Simulation summary

Calculations on L12 Ni3Ge [Pm-3m] (r2SCAN structure) with r2SCAN + spin-orbit coupling + Boltzmann transport with a constant mean free path (remark: the same calculation in r2SCAN missed its lab check; the mean Hall coefficient's sign depends on the scattering that is assumed) yield an ordinary weak-field Hall coefficient at 295 K (negative if electron-like) of 0.898 ×10⁻¹⁰ m³/C.
With LAK + Boltzmann transport with a constant relaxation time, we obtain for monoclinic CIY [C2/m, No. 12] (r2SCAN structure, axes b < a < c) (remark: the same calculation in r2SCAN missed its lab check on Hall coefficients for a constant mean free path; without dispersion, so weakly bound layers or chains may lie too far apart; so anisotropic that a polycrystal's value can lie far from the mean; numerically unsure, as it hardly conducts in one direction) an ordinary weak-field Hall coefficient at 295 K (negative if electron-like) (averaged over directions) of 13.1 ×10⁻¹⁰ m³/C.
Calculations on tetragonal AgTi2 [I4/mmm, No. 139] with PBEsol + Boltzmann transport with electron-phonon scattering (remark: the same calculation in r2SCAN missed its lab check on Hall coefficients for a constant mean free path) yield an ordinary weak-field Hall coefficient at 295 K (negative if electron-like) (field along a) of 1.80 ×10⁻¹⁰ m³/C, an ordinary weak-field Hall coefficient at 295 K (negative if electron-like) (field along c) of 1.96 ×10⁻¹⁰ m³/C, an ordinary weak-field Hall coefficient at 295 K (negative if electron-like) (averaged over directions) of 1.85 ×10⁻¹⁰ m³/C and a phonon-limited Hall mobility at 295 K (from the means over directions) of 7.3 cm²/(V s).
With HSE06 + Boltzmann transport with a constant relaxation time, we obtain for MgCu2 [Fd-3m] (r2SCAN structure) (remark: the same calculation in r2SCAN missed its lab check on Hall coefficients for a constant mean free path) an ordinary weak-field Hall coefficient at 295 K (negative if electron-like) of -1.19 ×10⁻¹⁰ m³/C.
With PBEsol + Boltzmann transport with a constant mean free path, we obtain for L12 Rh3Zr [Pm-3m, No. 221] (r2SCAN structure) (remark: the same calculation in r2SCAN missed its lab check) an ordinary weak-field Hall coefficient at 295 K (negative if electron-like) of 1.29 ×10⁻¹⁰ m³/C.
With LAK + Boltzmann transport with a constant relaxation time, we obtain for La3HfBi5 [P63/mcm] (r2SCAN structure) (remark: the same calculation in r2SCAN missed its lab check on Hall coefficients for a constant mean free path; without dispersion, so weakly bound layers or chains may lie too far apart; so anisotropic that a polycrystal's value can lie far from the mean) an ordinary weak-field Hall coefficient at 295 K (negative if electron-like) (field along a) of 11.1 ×10⁻¹⁰ m³/C, an ordinary weak-field Hall coefficient at 295 K (negative if electron-like) (field along c) of -12.1 ×10⁻¹⁰ m³/C and an ordinary weak-field Hall coefficient at 295 K (negative if electron-like) (averaged over directions) of 3.39 ×10⁻¹⁰ m³/C.
Calculations on tetragonal AgPt5Si [P4/mmm, No. 123] (r2SCAN structure) with LAK + Boltzmann transport with a constant relaxation time (remark: the same calculation in r2SCAN missed its lab check on Hall coefficients for a constant mean free path; the mean Hall coefficient's sign depends on the scattering that is assumed; may not be converged) yield an ordinary weak-field Hall coefficient at 295 K (negative if electron-like) (field along a) of -0.702 ×10⁻¹⁰ m³/C, an ordinary weak-field Hall coefficient at 295 K (negative if electron-like) (field along c) of -1.46 ×10⁻¹⁰ m³/C and an ordinary weak-field Hall coefficient at 295 K (negative if electron-like) (averaged over directions) of -0.956 ×10⁻¹⁰ m³/C.
Calculations on orthorhombic GeIr [Pnma, No. 62] (r2SCAN structure, axes b < a < c) with r2SCAN + Boltzmann transport with a constant relaxation time (remark: this method missed its lab check on Hall coefficients for a constant mean free path; so anisotropic that a polycrystal's value can lie far from the mean) yield an ordinary weak-field Hall coefficient at 295 K (negative if electron-like) (field along a) of 1.01 ×10⁻¹⁰ m³/C, an ordinary weak-field Hall coefficient at 295 K (negative if electron-like) (field along b) of 0.133 ×10⁻¹⁰ m³/C, an ordinary weak-field Hall coefficient at 295 K (negative if electron-like) (field along c) of 1.56 ×10⁻¹⁰ m³/C and an ordinary weak-field Hall coefficient at 295 K (negative if electron-like) (averaged over directions) of 0.902 ×10⁻¹⁰ m³/C.
With r2SCAN + spin-orbit coupling + Boltzmann transport with a constant mean free path, we obtain for tetragonal RhSn2 [I4/mcm, No. 140] (r2SCAN structure) (remark: the same calculation in r2SCAN missed its lab check) an ordinary weak-field Hall coefficient at 295 K (negative if electron-like) (field along a) of 2.44 ×10⁻¹⁰ m³/C, an ordinary weak-field Hall coefficient at 295 K (negative if electron-like) (field along c) of -0.001 ×10⁻¹⁰ m³/C and an ordinary weak-field Hall coefficient at 295 K (negative if electron-like) (averaged over directions) of 1.62 ×10⁻¹⁰ m³/C.
Calculations on Cs3Cu8Se6 [C2/m] (r2SCAN structure, axes b < c < a) with r2SCAN + Boltzmann transport with a constant relaxation time (remark: this method missed its lab check on Hall coefficients for a constant mean free path; the mean Hall coefficient's sign depends on the scattering that is assumed; so anisotropic that a polycrystal's value can lie far from the mean) yield an ordinary weak-field Hall coefficient at 295 K (negative if electron-like) (averaged over directions) of -1.58 ×10⁻¹⁰ m³/C.
Calculations on TaSiAs [P4/nmm] (r2SCAN structure) with HSE06 + Boltzmann transport with a constant mean free path (remark: the same calculation in r2SCAN missed its lab check; the mean Hall coefficient's sign depends on the scattering that is assumed) yield an ordinary weak-field Hall coefficient at 295 K (negative if electron-like) (field along a) of 0.754 ×10⁻¹⁰ m³/C, an ordinary weak-field Hall coefficient at 295 K (negative if electron-like) (field along c) of 12.4 ×10⁻¹⁰ m³/C and an ordinary weak-field Hall coefficient at 295 K (negative if electron-like) (averaged over directions) of 4.62 ×10⁻¹⁰ m³/C.
With r2SCAN + spin-orbit coupling + Boltzmann transport with a constant mean free path, we obtain for Mg5Tl2 [Ibam] (r2SCAN structure, axes c < a < b) (remark: the same calculation in r2SCAN missed its lab check) an ordinary weak-field Hall coefficient at 295 K (negative if electron-like) (field along a) of -3.27 ×10⁻¹⁰ m³/C, an ordinary weak-field Hall coefficient at 295 K (negative if electron-like) (field along b) of -4.14 ×10⁻¹⁰ m³/C, an ordinary weak-field Hall coefficient at 295 K (negative if electron-like) (field along c) of 0.859 ×10⁻¹⁰ m³/C and an ordinary weak-field Hall coefficient at 295 K (negative if electron-like) (averaged over directions) of -2.18 ×10⁻¹⁰ m³/C.